Q: What does DFT (r2SCAN) give for P at the Σ5 (210)[001] symmetric tilt grain boundary in fcc Cu (one solute atom per 0.86 nm²) (remark: this method missed its lab check)?
A: The minimum segregation energy over all sites, relative to a substitutional site in bulk Cu (negative if bound) is -0.90 eV.

Task: estimate the PBEsol on r2SCAN+rVV10 geometries result for an MFM capacitor at V = 0 (film: Pca21 Hf0.5Zr0.5O2 (111), both electrodes: Ru (0001)) (6 cation planes thick, ordered alloy, hcp Ru strained to fit the film, abrupt single-domain model, polarization counted from cubic fluorite, with 1/4 O removed for each outermost cation at its top interface, polarized toward the top interface) (remark: the same calculation in HSE06 missed its lab check).
Answer: electron Schottky barrier height with polarization pointing away from the interface 1.53 eV, conduction-band offset from the electrode Fermi level (P toward the interface) 1.59 eV, Schottky barrier for holes ΦBp (P away from the contact) 2.48 eV and hole SBH at the interface on the head side of the polarization vector 2.42 eV

Task: estimate the harmonic transition-state theory on RPBE//rev-vdW-DF2 result for the bond scission of adsorbed CHCHCHCHCH that gives CHCHCCHCH* and H* on molybdenum (110).
Answer: decadic logarithm of the forward rate coefficient in s⁻¹ at 200 °C 9.8, decadic logarithm of the forward rate coefficient in s⁻¹ at 300 °C 10.5, decadic logarithm of the forward rate coefficient in s⁻¹ at 400 °C 10.9 and log10(k_rev/s⁻¹) at 300 °C, per site at unit coverages 5.6

Task: estimate the HSE06 on r2SCAN+rVV10 geometries result for rock salt-type ZnO:Na,Ga (25% Na, 25% Ga, relative to all cations) (fully relaxed, single Zn24Na12Ga12O48 SQS) (remark: not checked against measurements).
Answer: valence-band-edge shift from the wurtzite phase, referenced to the anions -1.08 eV and conduction band edge position relative to the wurtzite conduction band edge, aligned at the anions 0.62 eV

Q: What does ωB97M-V//r2SCAN+rVV10 give for the reaction [C2H3O2]* + RuCp2 → C5H5* + [C2H3O2]Ru(C5H5) (RuCp2 = bis(cyclopentadienyl)ruthenium) at a full inhibitor layer of acetic acid (bound by AcOH + OH* → C2H3O2* + H2O; 0.7 per nm²) on amorphous SiO2 with a methylated surface, used as a model of SiOCH, having 2.8 Si-CH3 and 1.4 OH per square nanometer (1.45 nm² of surface per supercell) (remark: not checked against measurements; one patch of a glass that a learned potential made; the by-product is still bonded; the slab may have a lower form)?
A: The reaction energy from separated reactants to an intermediate with the byproduct still bound is 2.22 eV.

Task: estimate the hybrid DFT (HSE06) result for a Ni-on-In substitution (NiIn) in bixbyite In2O3 (most stable geometry for each charge state) (remark: the supercell may bias an open shell's anisotropy; not checked against measurements).
Answer: ε(+1/0) − E_VBM at ΔV/V = -1.5% (hydrostatic) 1.118 eV, ε(+1/0) − E_VBM at ΔV/V = +1.5% (hydrostatic) 1.027 eV, charge transition level ε(+1/0) relative to the VBM at -2% biaxial strain in the (001) plane, most favorable defect orientation 1.064 eV, charge transition level ε(+1/0) relative to the VBM at +2% biaxial strain in the (001) plane, most favorable defect orientation 0.908 eV, ε(+1/0) − E_VBM for the lowest-energy orientation under [110] uniaxial stress at -1% strain 1.053 eV and ε(+1/0) − E_VBM for the lowest-energy orientation under [110] uniaxial stress at +1% strain 1.045 eV

Q: What does RPBE ΔSCF on r2SCAN+rVV10 geometries give for a surface Ni atom (bonded to 4 Si, and to Cl and W of the adsorbate; 0.3 Å above the adsorbate-free surface's top heavy atom) beside intact adsorbed WOCl4 on bare NiSi(010), in the setting Pnma, whose b is the shortest axis (coverage 0.89 per nm²) (remark: its lab check passed, but had no case like this; the thin slab distorts; the surface is metastable, as it has a lower form; its calibration, in a metal, may not carry over; at best metastable, as a reacted form is lower)?
A: The EB(Ni 2p3/2) (EF = 0, calibrated to one experimental line) is 852.97 eV.

Task: estimate the binary-encounter-Bethe (BEB) theory on Hartree-Fock orbitals with an ωB97M-V threshold result for gaseous ZrF(OH)3 (name: fluorotrihydroxozirconium) (remark: not checked against measurements; Hartree-Fock's electronic state may differ from DFT's).
Answer: electron-impact total ionization cross section (TICS) at 12 eV 0.0298 Å², electron-impact total ionization cross section (TICS) at 15 eV 0.459 Å², electron-impact total ionization cross section (TICS) at 20 eV 2.12 Å², electron-impact total ionization cross section (TICS) at 30 eV 5.14 Å², electron-impact total ionization cross section (TICS) at 50 eV 8.14 Å² and electron-impact total ionization cross section (TICS) at 70 eV 9.36 Å²

Task: estimate the HSE06+rVV10 on r2SCAN+rVV10 geometries result for single Pb adatom on a free-standing pristine 1H-WS2 monolayer (adsorption configuration, supercell of 81 atoms excluding the adatom).
Answer: energy of the highest occupied state referenced to the atom-side vacuum level -4.55 eV and E_LUMO − E_vac (atom side) -3.70 eV

Q: What does r2SCAN-D4/SMD//B3LYP-D4 with no outer waters give for [Ru(C2O4)(H2O)4]⁺(aq) + C2O4²⁻(aq) ⇌ [Ru(C2O4)2(H2O)2]⁻(aq) + 2 H2O (ligand, in any protonation state: oxalate) (remark: the same calculation in ωB97M-V/SMD missed its lab check; the method's mean absolute error on like measurements is 8.8 log units)?
A: The log10 K_assoc at T = 25 °C is 21.7.

Q: What does transition-state theory on HSE06-D3(BJ)//r2SCAN+rVV10 give for the reaction GeH3SiH3(g) + H* → GeH3* + SiH4(g) (exchange with a surface group; the molecule's Ge atom gives one of its own H atoms to the leaving group, and takes the surface's) at a surface Ge atom next to Ge on H-covered Si(001)-2×1 (2.36 nm² cell) (remark: not checked against measurements)?
A: The log10 of the rate constant (s⁻¹) for reaction from the adsorbed state at 800 °C is 5.8 and the log10 of the rate constant (s⁻¹) for reaction from the adsorbed state at 1000 °C is 7.0.

Task: estimate the r2SCAN+rVV10 result for a freestanding (100)-oriented film of rocksalt AlN (Fm-3m, 12 cation layers thick) (no adsorbates) (remark: this method missed its lab check).
Answer: percent change in the distance between cation planes 1 and 2 with respect to the bulk (counting inward from each surface and averaging the two) -1.7 %, percent change in the distance between cation planes 2 and 3 with respect to the bulk (counting inward from each surface and averaging the two) 0.4 %, percent change in the distance between cation planes 3 and 4 with respect to the bulk (counting inward from each surface and averaging the two) 0.0 %, percent change in the distance between cation planes 4 and 5 with respect to the bulk (counting inward from each surface and averaging the two) 0.1 %, percent change in the distance between cation planes 5 and 6 with respect to the bulk (counting inward from each surface and averaging the two) 0.1 % and percent change in the distance between cation planes 6 and 7 with respect to the bulk (counting inward from each surface and averaging the two) 0.1 %

Task: estimate the DFT (r2SCAN) result for an O atom (bonded to 2 In and 1 Zn; 3.30 Å from the defect) at interstitial H (charge +1; as a hydroxyl; nearest metals Ga at 2.5 Å, In at 2.7 Å, In at 2.7 Å, In at 2.8 Å and Zn at 3.1 Å) in amorphous InGaZnO4 with a low mass density of 5.53 g cm⁻³ (remark: not checked against measurements; a learned potential made the glass; without the cell's charged background, about 0.2 eV higher per unit of positive charge; with the core hole its sign may differ).
Answer: initial-state O 1s core-level binding energy shift relative to the O average in the defect-free film 0.03 eV and initial-state oxygen 1s core-electron binding energy minus that of the same atom without the defect 0.03 eV

Task: estimate the DD-RSH-CAM result for a C-on-O substitution (CO) in B-Ta2O5 (C2/c, #15) (Wyckoff position 8f, coordinated by 2 Ta at 1.92 Å on average).
Answer: (4+/2+) defect level above the top of the valence band 3.93 eV and (4+/2+) defect level below the bottom of the conduction band 1.72 eV

Q: What does ωB97M-V/C-PCM//B3LYP-D4 give for the aqueous-phase reaction of HF2⁻ with Si(SiH3)2(OH)-SiH3 (Si cluster model) that breaks the Si-Si bond (1 further explicit water, etchant at 1 mol/L, associative path) (remark: this method missed its lab check; no saddle was found, so a constrained structure stands in for it; with so few waters the separated reactants lie too high, so the etchant seems too reactive)?
A: The Gibbs free energy of TS2 (Si–Si bond cleavage) relative to the separated reactants at 25 °C is 69.4 kJ/mol.

Q: What does transition-state theory on HSE06-D3(BJ)//r2SCAN+rVV10 with a CCSD(T) cluster correction give for the reaction H2(g) + Cl* → H* + HCl(g) (exchange with a surface group; the two bonds swap partners) at a surface Ge atom on Ge(111)-Cl surface (slab model with a 1.25 nm² lateral cell) (remark: not checked against measurements)?
A: The log10 of the gas-surface reaction rate in s⁻¹ per free site at a reactant gas pressure of 1 Torr and 300 °C is -16.6, the log10 of the gas-surface reaction rate in s⁻¹ per free site at a reactant gas pressure of 1 Torr and 400 °C is -13.5 and the log10 of the gas-surface reaction rate in s⁻¹ per free site at a reactant gas pressure of 1 Torr and 500 °C is -11.3.

Q: What does r2SCAN + a Boltzmann size-effect model give for L10 PtZn (P4/mmm) ((001) top surface, current in that plane and perpendicular to [100], single crystal with fully diffuse surfaces) (remark: not checked against measurements; its bulk resistivity comes from a calculation that missed its lab check)?
A: The electrical resistivity as a 5 nm thin film at 295 K is 20.1 uOhm cm, the electrical resistivity as a 10 nm thin film at 295 K is 12.6 uOhm cm and the electrical resistivity as a 20 nm thin film at 295 K is 8.27 uOhm cm.

Q: What does DFT (r2SCAN) give for N on O's site in amorphous Ga-Zn oxide (Ga:Zn = 1:5) (at an O site originally bonded to Zn at 1.85 Å, Zn at 1.94 Å, Zn at 2.02 Å, Zn at 2.44 Å, Fermi level at the conduction band minimum, against ½N2 and ½O2) (remark: a learned potential made the glass; not checked against measurements, and a related check on crystals missed; a single hole may be bound too weakly; one site in one model; includes a lasting rearrangement of the glass)?
A: The E_f (q = 0) is 4.01 eV.

Task: estimate the ωB97M-V without VV10//ωB97X-D3(BJ) result for gaseous CO2 (name: carbon dioxide).
Answer: μ_tot 0.00 D

Q: What does DFT (r2SCAN) give for Ar at a vacancy trap on the Cu sublattice of CuAl2 (I4/mcm, #140) (Ar adjacent to 11 Al and 3 Cu, one Al_Cu antisite formed by Al vacating its own site) (remark: not checked against measurements; the small cell strains the interstitial, raising its energy)?
A: The ZPE-uncorrected E_bind(Ar_i–vacancy) with attraction taken as positive is 1.70 eV and the ZPE-corrected binding energy of interstitial argon to the vacancy (positive for attraction) is 1.69 eV.

Task: estimate the r2SCAN+rVV10//rev-vdW-DF2 result for the reaction Al(CH2CHCH2)(N(CH3)2)* → Al(N(CH3)2)* + CH2CHCH2* on Al/Co-terminated CoAl(110) (remark: this method puts whole depositions too far uphill; the slab's lower magnetic state isn't used).
Answer: surface reaction energy ΔE, each adsorbate in its own cell -0.32 eV

Task: estimate the r2SCAN on r2SCAN+rVV10 geometries result for La in place of Hf paired with a vacancy of O at the 180° domain wall on (010) in polar orthorhombic (Pca21) HfO2 (with the tetragonal pattern reversed and the polar layers in register, which is locally Pbca, charge +1, defect at (0, 0, 0) and (0.25, -0.25, 0.25) of the non-polar parent's cell, 3-fold O site, one defect per 53 Å² of wall, wall moving with oxygen crossing the cation plane) (remark: not checked against measurements; the defect's form is only metastable; uncorrected for its images' field, which can attract the wall).
Answer: activation energy of the single wall step that crosses the defect, taken in the easier direction 0.783 eV, barrier to the wall stepping through the defect in the less favourable direction 0.969 eV, overall migration barrier of the domain wall past the defect in the easier direction 1.042 eV and largest overall uphill energy for the domain wall to get past the defect, harder of the two directions 1.111 eV

Q: What does a mean-field microkinetic model on rev-vdW-DF2 (worse than guessing on published processes) give for rhodium thermal ALD on a Rh(111) substrate with [Rh(Cp)(cod)] as precursor and NH3 and H2 as first and second co-reactants (doses: 10 Pa for 2 s then 100 Pa for 10 s then 100 Pa for 10 s, with 5 s purges, cod: 1,5-cyclooctadiene) (remark: this model missed its lab check; the model has no sink for the precursor's carbon, so any that stays limits growth; no growth of Rh; that may be false, as this functional puts deposition too far uphill)?
A: The net Rh growth per cycle at 100 °C is 0.00 atoms/nm².

Task: estimate the scalar-relativistic PBE0 result for a neutral O atom interacting with a neutral Hg atom in vacuum (lowest potential curve found, separated-atom asymptote set to zero) (remark: not checked against measurements).
Answer: V(r = 1.1 Å) 40.85 eV, V(r = 1.2 Å) 24.01 eV, V(r = 1.3 Å) 13.64 eV, V(r = 1.4 Å) 7.371 eV, V(r = 1.5 Å) 3.694 eV and V(r = 1.6 Å) 1.633 eV